DFT results

MgZnO2 (space group P-6m2), -1.5% biaxial strain in the (10-10) plane by WC -> E_strained − E_unstrained 2.558 meV per atom, average of the two in-plane principal stresses (tension taken as positive) -2.729 GPa
RbAuSe (space group Cmcm), +1.6% biaxial strain in the (100) plane by PET-OMat-S (machine-learned potential) (remark: doubtful: it relaxed to a cell whose proportions differ from the given one's by over 8%) -> E_strained − E_unstrained 1.426 meV per atom, average of the two in-plane principal stresses (tension taken as positive) 0.368 GPa
ordered Ge₀.₇₅Si₀.₂₅ (space group R3m) by GFN1-xTB (tight binding) (remark: without LO-TO splitting) -> top zone-centre optical mode 322 cm⁻¹
In₆GaAlN₈ (space group Pm), -1% biaxial strain in the (001) plane by DFT (PBE) -> E_strained − E_unstrained 2.520 meV per atom, average of the two in-plane principal stresses (tension taken as positive) -2.619 GPa
Hf₂SiN₄ (space group R3m) by SevenNet-0 (machine-learned potential) (remark: doubtful: it relaxed to a cell whose proportions differ from the given one's by over 8%) -> wavenumber of the lowest-lying optical phonon at the Brillouin zone centre (negative if imaginary) -131.4 cm⁻¹
2H-gallium arsenide, -0.75% biaxial strain in the (0001) plane by DFT (PBEsol) -> strain along the (0001) plane normal 0.322 %
BaCaZr₂O₆ (space group Amm2) by DFT (PBE) (remark: doubtful) -> hole effective mass (harmonic mean over directions) 1.849 m_e
KBiMnO₄ (space group Pna2₁) by PBE+U -> largest on-site spin moment 3.010 μ_B
Y₄Bi₂NbSbS₁₄ (space group C2/m) by SevenNet-0 (machine-learned potential) -> wavenumber of the lowest-lying optical phonon at the Brillouin zone centre (negative if imaginary) -71.04 cm⁻¹
ScSbTe₃, two-dimensional (2D) nanosheet by HSE06 hybrid DFT -> ionisation energy 5.39 eV
zinc-blende ZnS (space group F-43m) by r2SCAN meta-GGA -> formation energy -0.98 eV/atom [lab value: formation enthalpy -49.2 kcal/mol (zinc blende, 298 K)]
ZrSnTe4, sheet by r2SCAN meta-GGA -> WF 5.35 eV
NbW3C2N2 (space group Pmm2), +1% biaxial strain in the (001) plane by r2SCAN meta-GGA (remark: doubtful) -> E_strained − E_unstrained 5.444 meV per atom
tin carbide (space group R3m), -0.75% biaxial strain in the (0001) plane by r2SCAN meta-GGA -> calculated direct gap E_g,dir 0.950 eV
MnAu (space group Pm3̄m) by r2SCAN meta-GGA (remark: not the ground state) -> average DOS within approximately ±0.2 eV of the Fermi level 0.413 states/eV per atom, average electron speed at the Fermi level 9.485 10⁵ m/s, spin polarization near the Fermi level -33.44 %, largest on-site spin moment 4.166 μ_B [lab value: MnAu (phase not stated): ordered moment 4.6 μB (for Mn, neutron diffraction)]
silica (space group P6₃22) by DFT (PBE) (remark: doubtful) -> wavenumber of the lowest-lying optical phonon at the Brillouin zone centre (negative if imaginary) -43.24 cm⁻¹